Computed values

r2SCAN run on Be2AcSmO5 in No. 9 finished: formation energy = -3.33 eV/atom
r2SCAN run on Dy2PS in No. 166 finished: formation energy = -2.16 eV/atom